Compound; Symmetry; System; Method; Result
Ti₄Co₇Ni; P2/m; under 10 GPa pressure; CHGNet 0.3.0 (machine-learned potential); wavenumber of the lowest-lying optical phonon at the Brillouin zone centre (negative if imaginary) -120.0 cm-1
K₂NaNbSe₄; I-42m; -; LDA; wavenumber of the lowest-lying optical phonon at the Brillouin zone centre (negative if imaginary) 65.49 cm-1
HfZr3Pd2; P4mm; -; r²SCAN; wavenumber of the lowest-lying optical phonon at the Brillouin zone centre (negative if imaginary) 67.25 cm-1
ordered Hf₁.₅Ti₀.₅Rh; P4mm; -2.25% biaxial strain in (001), no Poisson relaxation; PBEsol; wavenumber of the lowest-lying optical phonon at the Brillouin zone centre (negative if imaginary) 73.40 cm-1
GaB₂P₂Sb; P3m1; -; r²SCAN; wavenumber of the lowest-lying optical phonon at the Brillouin zone centre (negative if imaginary) 90.21 cm-1
Sn₂Pb₂SSe₃; R3m; -; PBEsol; wavenumber of the lowest-lying optical phonon at the Brillouin zone centre (negative if imaginary) 35.42 cm-1
In₂PbBr₂I₂; C2/m; under biaxial strain of +1.6% in the (100) plane; r²SCAN; "wavenumber of the lowest-lying optical phonon at the Brillouin zone centre (negative if imaginary) 21.83 cm-1; ε_∞ (isotropic average) 5.811; n_avg (long-wavelength limit, mean over directions) 2.411"
Cd₄Zn₃S₅Te₂; R3m; -; PBEsol; wavenumber of the lowest-lying optical phonon at the Brillouin zone centre (negative if imaginary) 16.99 cm-1
PtNiGeSi; Pmm2; under 5 GPa pressure; PBEsol; wavenumber of the lowest-lying optical phonon at the Brillouin zone centre (negative if imaginary) 135.0 cm-1
La₆MoSe₁₂; R-3; -; PET-OMAD-S (machine-learned potential); wavenumber of the lowest-lying optical phonon at the Brillouin zone centre (negative if imaginary) -81.56 cm-1
Sr₂PtAu; Amm2; -; PET-OMat-S (machine-learned potential); wavenumber of the lowest-lying optical phonon at the Brillouin zone centre (negative if imaginary) 59.82 cm-1
VWAuPt; Pmmm; -; PET-OMat-S (machine-learned potential); wavenumber of the lowest-lying optical phonon at the Brillouin zone centre (negative if imaginary) 59.38 cm-1
scandium(III) selenide; Immm; +0.5% strain applied along the [010] axis; PBEsol; wavenumber of the lowest-lying optical phonon at the Brillouin zone centre (negative if imaginary) 69.83 cm-1
ScZr₄In; Cmmm; -; HSEsol; wavenumber of the lowest-lying optical phonon at the Brillouin zone centre (negative if imaginary) 97.76 cm-1
magnesium sulfate; I-4; -; HSE06; wavenumber of the lowest-lying optical phonon at the Brillouin zone centre (negative if imaginary) 77.70 cm-1
Cr3Si-type V₃Pt; -; under biaxial strain of +1.6% in the (001) plane; MEAM (force field); wavenumber of the lowest-lying optical phonon at the Brillouin zone centre (negative if imaginary) 100.6 cm-1
BaSr₂Tl₃S₃Cl₃; Cm; -; r²SCAN; "wavenumber of the lowest-lying optical phonon at the Brillouin zone centre (negative if imaginary) 42.30 cm-1; ε_∞ (isotropic average) 4.146; n_avg (long-wavelength limit, mean over directions) 2.036"
stannite-type Cu₂CdSiTe₄; -; -1% strain applied along the [100] axis; r²SCAN; wavenumber of the lowest-lying optical phonon at the Brillouin zone centre (negative if imaginary) 44.31 cm-1
ordered In₀.₂₅Ga₀.₇₅Sb; Pmm2; -; r²SCAN; "wavenumber of the lowest-lying optical phonon at the Brillouin zone centre (negative if imaginary) 43.83 cm-1; directionally averaged lattice thermal conductivity κ_L at 300 K 16.36 W/(m K); lattice thermal conductivity (κ_xx + κ_yy + κ_zz)/3 at 300 K with one isotope per element 16.56 W/(m K)"
Ru₃Ni₂; Cmmm; -; PET-OMat-S (machine-learned potential); wavenumber of the lowest-lying optical phonon at the Brillouin zone centre (negative if imaginary) 99.92 cm-1
YZn₃Sb₃; P6₃/mmc; -; SevenNet-0 (machine-learned potential); wavenumber of the lowest-lying optical phonon at the Brillouin zone centre (negative if imaginary) -34.04 cm-1
Ga3NPAs; P3m1; -; PBEsol; wavenumber of the lowest-lying optical phonon at the Brillouin zone centre (negative if imaginary) 58.05 cm-1
ditantalum nitride; P-31m; -; HSE06; wavenumber of the lowest-lying optical phonon at the Brillouin zone centre (negative if imaginary) 108.7 cm-1
Zr₂BC; Amm2; -; PET-MAD-S 1.6 (machine-learned potential); wavenumber of the lowest-lying optical phonon at the Brillouin zone centre (negative if imaginary) 206.6 cm-1
TiNi₂; Fd-3m; uniaxially strained by +1.6% along [001], zero transverse strain; EAM (force field); wavenumber of the lowest-lying optical phonon at the Brillouin zone centre (negative if imaginary) 81.53 cm-1
Sr₃CuAg₂As₃; R32; under 6 GPa pressure; HSE06; wavenumber of the lowest-lying optical phonon at the Brillouin zone centre (negative if imaginary) 70.92 cm-1
delafossite copper indium oxide; R-3m; -; PBEsol; "wavenumber of the lowest-lying optical phonon at the Brillouin zone centre (negative if imaginary) 124.9 cm-1; directionally averaged lattice thermal conductivity κ_L at 300 K 28.09 W/(m K); κ_ph(300 K) perpendicular to the c axis 24.38 W/(m K); lattice thermal conductivity κ_L along c at 300 K 35.53 W/(m K); lattice thermal conductivity (κ_xx + κ_yy + κ_zz)/3 at 300 K with one isotope per element 28.70 W/(m K)"
CaLiSn; I4/mmm; on the lattice of CaLiBi; PBEsol; wavenumber of the lowest-lying optical phonon at the Brillouin zone centre (negative if imaginary) 55.85 cm-1
InGa₅P₄As₂; P1; -; PET-OMat-S (machine-learned potential); wavenumber of the lowest-lying optical phonon at the Brillouin zone centre (negative if imaginary) 60.39 cm-1
MgSc2C; R-3m; -; PBEsol; "wavenumber of the lowest-lying optical phonon at the Brillouin zone centre (negative if imaginary) 91.42 cm-1; basal-plane resistivity due to electron-phonon scattering at 300 K 19.51 uOhm cm; phonon-limited electrical resistivity ρ_c at 300 K 244.4 uOhm cm; e-ph coupling constant 0.250; electronic mean free path at T = 300 K 6.552 nm"
NbW₄Mo; C2/m; under 2 GPa pressure; r²SCAN; wavenumber of the lowest-lying optical phonon at the Brillouin zone centre (negative if imaginary) 150.4 cm-1
LaCu₂Zn₂; I4/mmm; under biaxial strain of +3% in the (110) plane; PET-OMAD-S (machine-learned potential); wavenumber of the lowest-lying optical phonon at the Brillouin zone centre (negative if imaginary) 86.97 cm-1